DFT results

| compound | symmetry | method | average second-order on-site IFC of V atoms [N/m] | average second-order on-site IFC of F atoms [N/m] |
|---|---|---|---|---|
| VF4 | P21/c | r2SCAN+U+rVV10 | 531 | 168 |